## Zn₂SnO₄ (P₄₁₂₂), with 12.5% of Zn replaced by Al (3.1 × 10^21 cm^-3), neutral dopant in a periodic supercell, site coordinated by 6 O, undoped r2SCAN lattice parameters, without SOC
r²SCAN results
remark: the same calculation in HSE06 missed its lab check
rigid-band optical mass m*_opt along c of the undoped crystal at matched electron density: 0.580 m0
conductivity effective mass perpendicular to c (pristine host, rigid-band model, same electron density): 0.596 m0

## Br-doped γ-InSe (space group R3m), 3.12% Br on the Se sublattice, 5.3×10²⁰ cm⁻³, layered bulk, periodic neutral impurities, site with 3 In neighbors in the layer's upper half (z), cell held at the host r2SCAN+rVV10 lattice, point group 3m at the dopant, SOC neglected
TASK on r2SCAN+rVV10 geometries results
remark: the same calculation in HSE06 missed its lab check; another form is close in energy, and other methods may prefer it
rigid-band optical mass m*_opt along c of the undoped crystal at matched electron density: 0.389 m0
conductivity effective mass perpendicular to c (pristine host, rigid-band model, same electron density): 0.402 m0

## Si₃Ge in the P-4m2 structure with 0.521% substitution of Si by Sb (1.9×10²⁰ cm⁻³), ordered alloy, neutral dopants (periodic supercell), site neighbored by 2 Si and 2 Ge, pristine r2SCAN lattice, site symmetry mm2, spin-orbit coupling excluded
LAK on r2SCAN geometries results
remark: the same calculation in HSE06 missed its lab check; another form is close in energy, and other methods may prefer it
rigid-band optical mass m*_opt along c of the undoped crystal at matched electron density: 0.315 m0
conductivity effective mass perpendicular to c (pristine host, rigid-band model, same electron density): 0.557 m0

## InGaZnO4 (R3m) with Lu on 11.1% of the Zn sites (1.4×10²¹ cm⁻³), crystal with Ga and Zn in separate layers, periodic array of neutral dopants, at the undoped r2SCAN lattice, no spin-orbit coupling
LAK on r2SCAN geometries results
remark: the same calculation in HSE06 missed its lab check
rigid-band optical mass m*_opt along c of the undoped crystal at matched electron density: 0.518 m0
conductivity effective mass perpendicular to c (pristine host, rigid-band model, same electron density): 0.444 m0

## InAlP2 (P-4m2) with Mg on 12.5% of the In sites (1.4×10²¹ cm⁻³), ordered alloy, periodic array of neutral dopants, at the undoped r2SCAN lattice, no spin-orbit coupling
LAK on r2SCAN geometries results
remark: the same calculation in HSE06 missed its lab check
rigid-band c-axis hole optical mass of the dopant-free host at the same carrier concentration: 0.758 m0
m*_opt ⊥ c (rigid-band model of the undoped host at the same hole density): 0.720 m0

## Zn₂SnO₄ (P₄₁₂₂), with 12.5% of Zn replaced by Mo (3.1 × 10^21 cm^-3), neutral dopant in a periodic supercell, site coordinated by 6 O, undoped r2SCAN lattice parameters, without SOC
LAK on r2SCAN geometries results
remark: the same calculation in HSE06 missed its lab check
rigid-band optical mass m*_opt along c of the undoped crystal at matched electron density: 0.566 m0
conductivity effective mass perpendicular to c (pristine host, rigid-band model, same electron density): 0.579 m0

## P63mc InN containing 2.0×10²¹ cm⁻³ of Te_N substitutional defects (6.25% of N sites), periodic neutral impurities, r2SCAN lattice of the undoped host, spin-orbit coupling neglected
TASK on r2SCAN geometries results
remark: the same calculation in HSE06 missed its lab check
rigid-band optical mass m*_opt along c of the undoped crystal at matched electron density: 0.498 m0
conductivity effective mass perpendicular to c (pristine host, rigid-band model, same electron density): 0.539 m0

## V-doped InGaZnO₄ (R3m, 11.1% of Zn sites substituted, 1.4×10²¹ cm⁻³), ordered uncharged dopants in a crystal with separate gallium and zinc layers, r2SCAN-optimized lattice of the undoped material, spin-orbit effects ignored
TASK on r2SCAN geometries results
remark: the same calculation in HSE06 missed its lab check
rigid-band optical mass m*_opt along c of the undoped crystal at matched electron density: 0.557 m0
conductivity effective mass perpendicular to c (pristine host, rigid-band model, same electron density): 0.444 m0

## Zn₂SnO₄ (P₄₁₂₂) containing 7.7×10²⁰ cm⁻³ substitutional F on O sites (1.56% site fraction), ordered neutral dopants, site coordinated by 3 Zn + 1 Sn, undoped-host r2SCAN lattice, point symmetry 1, no SOC
r²SCAN results
remark: the same calculation in HSE06 missed its lab check; another form is close in energy, and other methods may prefer it
rigid-band optical mass m*_opt along c of the undoped crystal at matched electron density: 0.403 m0
conductivity effective mass perpendicular to c (pristine host, rigid-band model, same electron density): 0.397 m0

## InN (space group P63mc) with 1.39% C occupancy of the In sites (4.5×10²⁰ C atoms per cm³), neutral-dopant supercell, cell held at the pristine r2SCAN lattice, mirror-only site symmetry, spin-orbit coupling omitted
TASK on r2SCAN geometries results
remark: the same calculation in HSE06 missed its lab check
rigid-band optical mass m*_opt along c of the undoped crystal at matched electron density: 0.288 m0
conductivity effective mass perpendicular to c (pristine host, rigid-band model, same electron density): 0.318 m0

## InN (space group P63mc) with 1.39% Te occupancy of the N sites (4.5×10²⁰ Te atoms per cm³), periodic neutral impurities, r2SCAN lattice of the undoped host, spin-orbit coupling neglected
r²SCAN results
remark: the same calculation in HSE06 missed its lab check
rigid-band optical mass m*_opt along c of the undoped crystal at matched electron density: 0.314 m0
conductivity effective mass perpendicular to c (pristine host, rigid-band model, same electron density): 0.344 m0

## Te-doped InAlP₂ (P4̅m2), 3.12% Te_P, 6.8×10²⁰ cm⁻³, ordered alloy, periodic dopants in charge state q = 0, undoped lattice parameters from r2SCAN, w/o SOC
LAK on r2SCAN geometries results
remark: the same calculation in HSE06 missed its lab check
rigid-band optical mass m*_opt along c of the undoped crystal at matched electron density: 0.363 m0
conductivity effective mass perpendicular to c (pristine host, rigid-band model, same electron density): 0.534 m0